C13H9N3O5 in P21; r2SCAN+rVV10; calculated band gap: 2.2 eV
Fr2AgF4 in Cmce; DFT-r2SCAN; mean Bader charge (Fr): 0.93 e; mean Bader charge (Ag): 1.20 e; mean Bader charge (F): -0.77 e
InAl4S7 in Pmn21; DFT-r2SCAN; mean electron mass: 24.00 m_e
V3TeI4Cl3 in Cm; r2SCAN+U+rVV10; field gradient Vzz (Te): -20.0 ×10²¹ V/m²; field gradient's asymmetry (Te): 0.54
GaSb4Te7 in P-3m1; r2SCAN+rVV10; unscreened plasma energy of free electrons: 1.56 eV; least unscreened plasma energy over polarisations: 0.97 eV; lowest plasmon: 16.30 eV; sunlight absorbed by an opaque piece: 35 %; daylight through a 10 nm film: 8 %; width of hyperbolic range: 0.00 eV
Na2CeBr6 in R-3; r2SCAN+rVV10; distance to the next valence band: 0.03 eV
Ca4CuZn in P4/mmm; DFT-r2SCAN; mean Bader basin volume (Ca): 19.8 Å³; mean Bader basin volume (Cu): 44.9 Å³; mean Bader basin volume (Zn): 52.2 Å³
MgRhCuGa in Pmmm; DFT-r2SCAN; interband ε2 (3 eV): 12; interband ε2 (5 eV): 9.2
BiNiTeO6 in P-31c; r2SCAN+U; electrons per atom (filled shells, Te 5s): 0.7; band centre from the Fermi level (filled shells, Te 5s): -9.99 eV; electrons per atom (filled shells, Te 5p): 1.2; band centre from the Fermi level (filled shells, Te 5p): -5.94 eV; electrons per atom (filled shells, O 2p): 5.0; band centre from the Fermi level (filled shells, O 2p): -3.27 eV
K2CeHo2S6 in C2/m; r2SCAN+rVV10 shifted to the HSE06 gap; refractive index at long wavelengths: 2.19; electronic permittivity: 4.79; refractive index at 589 nm: 2.35; birefringence at long wavelengths: 0.214; birefringence at 589 nm: 0.315; onset of direct absorption at 1 per μm: 2.71 eV
Zr2Ni2SnSb in I-42d; DFT-r2SCAN; nearest neighbours (Ni–Sb): 2.63 Å; nearest neighbours (Zr–Ni): 2.65 Å; nearest neighbours (Ni–Sn): 2.66 Å
Ba2Au2Zn3 in C2/m; DFT-r2SCAN; nearest neighbours (Au–Zn): 2.68 Å; nearest neighbours (Ba–Au): 3.35 Å
PdTe2 in Cmce; r2SCAN+rVV10; permittivity at 633 nm (ε1): -10; permittivity at 633 nm (ε2): 25
epsilon-Fe2N in P-31m; DFT-r2SCAN; states at the Fermi level: 0.47 per eV per atom
LiBaP in P-6m2; r2SCAN+rVV10; hole mass (in the ab plane): 1.4 m_e; hole mass (along c): 0.12 m_e
Mo3NiB3 in Cmcm; DFT-r2SCAN; mean Bader basin volume (Mo): 12.4 Å³; mean Bader basin volume (Ni): 10.1 Å³; mean Bader basin volume (B): 8.1 Å³
Ti3Se in I-4; DFT-r2SCAN; permittivity at 633 nm (ε1): -0.59; permittivity at 633 nm (ε2): 24
PbMg(CO3)2 in R-3; DFT-r2SCAN; calculated band gap: 4.8 eV
CsGdTe2 in R-3m; r2SCAN+rVV10; volume: 40 Å³/atom
Li3AcP2 in P-3m1; r2SCAN shifted to the HSE06 gap; refractive index at 589 nm (across c): 3.51; refractive index at 589 nm (along c): 3.46
PdSnTe in Pbca; DFT-r2SCAN; electrons per atom (filled shells, Pd 4d): 9.2; band centre from the Fermi level (filled shells, Pd 4d): -3.57 eV; electrons per atom (filled shells, Sn 5s): 1.5; band centre from the Fermi level (filled shells, Sn 5s): -7.15 eV; electrons per atom (filled shells, Sn 5p): 2.3; band centre from the Fermi level (filled shells, Sn 5p): -3.11 eV
HfPd14In in P4/mmm; DFT-r2SCAN; reflectance (450 nm): 57 %; reflectance (550 nm): 59 %; reflectance (633 nm): 63 %; reflectance (650 nm): 63 %
Hf2CBrCl in P3m1; r2SCAN+rVV10; states at Fermi level with spin-orbit coupling: 0.20 per eV per atom
CaBi2F8 in I4/mmm; DFT-r2SCAN; mean Bader basin volume (Ca): 11.6 Å³; mean Bader basin volume (Bi): 16.6 Å³; mean Bader basin volume (F): 15.3 Å³
Mg5Au3 in I4/mcm; DFT-r2SCAN; energy of formation: -0.5 eV/atom
Ag7Ga in Fm-3m; DFT-r2SCAN; elastic constant (C11): 124 GPa; elastic constant (C12): 93.1 GPa; elastic constant (C44): 45.0 GPa
Y5Mg5Fe4Al12Si6 in P4/mmm; DFT-r2SCAN; energy of formation: -0.3 eV/atom
Fe3V(PO4)6 in R3; r2SCAN+U; field gradient Vzz (V): 0.29 ×10²¹ V/m²; field gradient's asymmetry (V): 0.00; quadrupole coupling size (V): 0.364 MHz; highest NQR line (V): 0.078 MHz
Y2IrPt3Si4 in P-4m2; DFT-r2SCAN; states at the Fermi level per eV per atom of its element (Y 4d): 0.58; states at the Fermi level per eV per atom of its element (Ir 5d): 0.51; states at the Fermi level per eV per atom of its element (Pt 5d): 0.20; states at the Fermi level per eV per atom of its element (Si 3p): 0.25
Hg2I3Cl in Pmm2; r2SCAN+rVV10 shifted to the HSE06 gap; refractive index at long wavelengths: 2.29; electronic permittivity: 5.26; refractive index at 589 nm: 2.57; birefringence at long wavelengths: 0.135; birefringence at 589 nm: 0.269; onset of direct absorption at 1 per μm: 2.00 eV
Sc2Ga2Al3 in C2/m; DFT-r2SCAN; field gradient Vzz (Sc): -2.09 ×10²¹ V/m²; field gradient's asymmetry (Sc): 0.36; quadrupole coupling size (Sc): 11.1 MHz; highest NQR line (Sc): 2.35 MHz; field gradient Vzz (Ga): 3.91 ×10²¹ V/m²; field gradient's asymmetry (Ga): 0.13
LaMo2O6 in P21; r2SCAN+U; nearest neighbours (Mo–O): 1.88 Å; nearest neighbours (La–O): 2.37 Å